Computed values

With ωB97M-V//r²SCAN+rVV10, we obtain for the reaction Ge* + WF6(g) → [1 W in Ge's place, with 2 F adsorbed]* + GeF4(g) at a top Ge atom (originally bonded to 5 O) on GeO$_{2}$ (rutile, P4₂/mnm, clean (110) surface) (1.43 nm² cell) (remark: not checked against measurements; sensitive to the slab's thickness) a reaction energy of the conversion of -0.99 eV.
Calculations on the reaction Cr* + NbCl5(g) → [1 Nb in Cr's place, with 2 Cl adsorbed]* + CrCl3(g) at a top Cr atom (originally bonded to 5 O) on Cr$_{2}$O$_{3}$(01$\bar{1}$2) at zero adsorbate coverage (1.32 nm² cell) with r²SCAN+rVV10 (remark: not checked against measurements) yield a reaction energy of the conversion of -1.19 eV.
Calculations on the reaction Ti* + 2 BBr3(g) → [2 B in Ti's place, with 2 Br adsorbed]* + TiBr4(g) at a top Ti atom (originally bonded to 5 O) on bare anatase TiO$_{2}$ (101) slab (1.55 nm² cell) with rev-vdW-DF2//r²SCAN+rVV10 (remark: not checked against measurements) yield a reaction energy of the conversion of -3.06 eV.
With ωB97M-V//r²SCAN+rVV10, we obtain for the reaction Y* + SiBr4(g) → [1 Si in Y's place, with 1 Br adsorbed]* + YBr3(g) at a top Y atom (originally bonded to 5 O) on adsorbate-free Y$_{2}$O$_{3}$(111) (bixbyite) (1.94 nm² cell) (remark: not checked against measurements) a reaction energy of the conversion of -2.51 eV.
With HSE06-D3(BJ)//r²SCAN+rVV10, we obtain for the reaction Sn* + 2 B(CH3)3(g) → [2 B in Sn's place, with 2 CH3 adsorbed]* + Sn(CH3)4(g) at a top Sn atom (originally bonded to 5 O) on SnO$_{2}$ (rutile, P4₂/mnm, clean (110) surface) (1.29 nm² cell) (remark: not checked against measurements; a state may be metastable; sensitive to the slab's thickness) a reaction energy of the conversion of -3.51 eV.